Simulation summary

Within r2SCAN meta-GGA, Ta₂Ru₃VN₆ (No. 187) is found to have a ΔHf of -0.09 eV/atom.